First-principles data

Within rev-vdW-DF2, Si3H8* → SiH3SiHSiH3* + H* on CsCl-type RuSi(110), Ru/Si termination, 3.1 PF3 per nm² precoverage (periodic surface cell of 0.97 square nanometres) (remark: not checked against measurements; an adsorbate has partly split; it may split as it lands; an adsorbed state may be short-lived) is found to have a surface reaction energy ΔE, each adsorbate in its own cell of -0.10 eV.
the (Cp)* → CHCHCHCHCH* step on the Rh(100) surface was studied in optB88-vdW//rev-vdW-DF2 (remark: not checked against measurements), where its surface reaction energy ΔE, each adsorbate in its own cell equals 0.61 eV.
Within rev-vdW-DF2, Si2H6* + Cl* → SiH3SiH2* + HCl* over Mo(321) at an Cl precoverage of 7.2 per nm² (periodic surface cell of 1.11 square nanometres) (remark: not checked against measurements; the layer rearranges into a higher form than its reference, and a lower one may exist; an adsorbed state may be short-lived; it may split as it lands; an adsorbate has partly split) is found to have a surface reaction energy ΔE, each adsorbate in its own cell of 0.60 eV.
cyclo[CCCH2CH2CCCH2CH]* → cyclo[CCCH2CH2CCCHCH]* + H* on Ir(100) was studied in optB88-vdW//rev-vdW-DF2 (remark: not checked against measurements), where its surface reaction energy ΔE, each adsorbate in its own cell equals -0.09 eV.
The reaction Ta-O + CH3OH → Ta-OCH3 + H-O of one molecule with one Ta-O bond in amorphous Ta2O5 (at one 1.97 Å bond picked for a low transition state and for a low product, with the attacked Ta bonded to 6 O, and the leaving O to 2 Ta at an angle of 171° to the bond) was studied in r²SCAN on r²SCAN+rVV10 geometries (remark: the same calculation in r2SCAN+rVV10 missed its lab check on reaction energies; a learned potential made the glass; other bonds change too; the search is unsure in glasses with a metal; the attacked bond doesn't fully break), where its E(product) − E(empty glass) − E(free molecule) equals -0.26 eV.
Within optB88-vdW//rev-vdW-DF2, the reaction CH3CHCH2* → CH3CCH2* + H* on Al-terminated NiAl(100) (remark: not checked against measurements) is found to have a surface reaction energy ΔE, each adsorbate in its own cell of 0.11 eV.
the reaction Zr(CH3CH(CH2)CH3)CpCl2* → ZrCpCl2* + CH3CH(CH2)CH3* on Al-terminated D023-ZrAl3(110) was studied in RPBE//rev-vdW-DF2 (remark: this method puts whole depositions too far uphill), where its surface reaction energy ΔE, each adsorbate in its own cell equals -1.25 eV.
Within HSE06-D3(BJ)//r²SCAN+rVV10 with a ωB97M-V cluster correction, the etch step (*Si)2(*SiH)SiCl + Cl(g) → (*Si)(*SiH)SiCl2 + *Si• (Cl• breaking the Si-Si back bond) on Si(100)-(2×1), with one H on each dimer atom (1.18 nm² cell) (remark: not checked against measurements; without the halogen atom's spin-orbit coupling) is found to have a reaction energy ΔE_r from the isolated reactants to the product of -1.57 eV.
The reaction Si-O + H2 → Si-H + H-O of one molecule with one Si-O bond in densified amorphous SiO2 (at one 1.61 Å bond picked as typical, with the attacked Si bonded to 4 O, and the leaving O to 2 Si at an angle of 142° to the bond) was studied in r²SCAN+rVV10 (remark: this method missed its lab check on reaction energies; the glass is a bond-switching model), where its E(product) − E(empty glass) − E(free molecule) equals 1.74 eV.
The reaction Si-O + H2 → Si-H + H-O of one molecule with one Si-O bond in vitreous Zn2SiO4 (scission of one typical 1.61 Å bond, first shell of attacked Si: 4 O, of departing O: 1 Si + 2 Zn, O-centered angles involving this bond 118° and 148°) was studied in PBE0-D3(BJ) on r²SCAN+rVV10 geometries (remark: the same calculation in r2SCAN+rVV10 missed its lab check on reaction energies; a learned potential made the glass; the search is unsure in glasses with a metal; reducing the cations instead may be far more favourable; the attacked bond doesn't fully break), where its E(product) − E(empty glass) − E(free molecule) equals 1.11 eV.
Within r²SCAN+rVV10, the etch step (*As)2(*AsF)GaF → the surface without it + GaF(g) (GaF leaving; once the site has reacted with 1 F2) on bare (110) surface of GaAs (lateral cell size: 1.35 nm²) (remark: not checked against measurements; it's only for a move to another site) is found to have an E(adsorbed products) − E(reactants), before desorption of 1.55 eV.
NiCl2(ad) → NiCl(ad) + Cl(ad) on Ni/Si-terminated NiSi(111) precovered with N(CH3)2 at 3.5 × 10¹⁴ cm⁻² (periodic surface cell of 1.16 square nanometres) was studied in rev-vdW-DF2 (remark: this method puts whole depositions too far uphill; the layer rearranges into a higher form than its reference, and a lower one may exist; it may split as it lands), where its surface reaction energy ΔE, each adsorbate in its own cell equals -0.80 eV.
Within RPBE//rev-vdW-DF2, the reaction NiCl2* + H* → NiCl* + HCl* on Ni(111) (remark: this method puts whole depositions too far uphill) is found to have a surface reaction energy ΔE, each adsorbate in its own cell of 1.53 eV.
the reaction Al(N(CH3)2)2* + NiCl2* → Al(N(CH3)2)2Cl* + NiCl* on Al-terminated Ni2Al3(10-11) was studied in RPBE//rev-vdW-DF2 (remark: this method puts whole depositions too far uphill), where its surface reaction energy ΔE, each adsorbate in its own cell equals -0.59 eV.
Within r²SCAN+rVV10, the etch step (*Ge)GeHCl2 + H(g) → *Ge• + GeH2Cl2(g) (H• breaking the last Ge-Ge back bond) on Ge(111) with one H bonded to every outermost Ge atom (in-plane supercell area: 1.25 nm2) (remark: not checked against measurements; its electronic state is in doubt) is found to have a net reaction energy including product desorption, relative to the separated reactants of -0.78 eV.
the reaction TiO(CH3CH(CH3)O)2* → TiO(CH3CH(CH3)O)* + CH3CH(CH3)O* on N/Ti-terminated TiN(100) was studied in rev-vdW-DF2 (remark: this method puts whole depositions too far uphill), where its surface reaction energy ΔE, each adsorbate in its own cell equals 1.24 eV.